{"formula": "monoclinic ordered Sn₀.₅Ge₀.₅O₂", "sg": "P2₁/c, #14", "xc": "G0W0 from r²SCAN", "computed Eg,dir − Eg (G0W0, no excitonic effects) [eV]": 0.00}
{"formula": "tetragonal AgMg₂GaTe₄", "sg": "I-42m, #121", "xc": "G0W0 from r²SCAN", "computed Eg,dir − Eg (G0W0, no excitonic effects) [eV]": 0.00}
{"formula": "InNbO4", "sg": "P2/c", "xc": "G0W0 from r²SCAN", "computed Eg,dir − Eg (G0W0, no excitonic effects) [eV]": 0.11}
{"formula": "rhombohedral KLuO₂", "sg": "R-3m, #166", "xc": "G0W0 from r²SCAN", "computed Eg,dir − Eg (G0W0, no excitonic effects) [eV]": 0.00}
{"formula": "stibnite-type BiSbSe₃", "xc": "G0W0 from r²SCAN", "computed Eg,dir − Eg (G0W0, no excitonic effects) [eV]": 0.07}
{"formula": "HfSi2O6", "sg": "Ibam", "xc": "G0W0 from r²SCAN", "computed Eg,dir − Eg (G0W0, no excitonic effects) [eV]": 0.25}
{"formula": "trigonal K₂SO₃ (potassium sulfite)", "sg": "P-3m1, #164", "xc": "G0W0 from r²SCAN", "computed Eg,dir − Eg (G0W0, no excitonic effects) [eV]": 0.02}
{"formula": "monoclinic HfW₂O₈ (hafnium tungstate)", "sg": "C2/c, #15", "xc": "G0W0 from r²SCAN", "computed Eg,dir − Eg (G0W0, no excitonic effects) [eV]": 0.02}
{"formula": "orthorhombic La₂ZnO₄", "sg": "Pnma, #62", "xc": "G0W0 from r²SCAN", "computed Eg,dir − Eg (G0W0, no excitonic effects) [eV]": 0.06}
{"formula": "AgCdInS3", "sg": "I-42d", "xc": "G0W0 from r²SCAN", "computed Eg,dir − Eg (G0W0, no excitonic effects) [eV]": 0.00}
{"formula": "ZrSnO4", "sg": "Cmmm", "xc": "G0W0 from r²SCAN", "computed Eg,dir − Eg (G0W0, no excitonic effects) [eV]": 0.00}
{"formula": "beta-Ga2O3", "sg": "C2/m", "xc": "G0W0 from r²SCAN", "computed Eg,dir − Eg (G0W0, no excitonic effects) [eV]": 0.08}